Simulation summary

Compound, Space group, Case, Theory, Remark, Surface formation energy [J/m2]
InCu2Mg6 (11-21), "P-62m, no. 189", -, r²SCAN, perhaps lowered by a distortion, 0.66
AlAcSr (11-24), "P6_3/mmc, no. 194", -, r²SCAN, -, 0.71
Sn12PbBa3O16 (10-10), "P-6, no. 174", -, r²SCAN, -, 0.36
Ni3B (trinickel boride), "Pnma, no. 62", "(120) face, NSP calculation", LDA, -, 3.09
YCrO3, Pnma, (001) surface, r2SCAN+U, -, 1.82
Ga15PtGe4Sb8Te4 (110), "Cm, no. 8", -, r2SCAN+rVV10, -, 0.76
Sr10O25P6 (10-10), "P3, no. 143", -, r²SCAN, -, 0.90
InTe, Fm-3m, (111) surface, RPBE, -, 0.10